BEEF-vdW gives cubic Zn2SiS4 (Fd-3m, cubic) a mean electron mass of 0.16 m_e.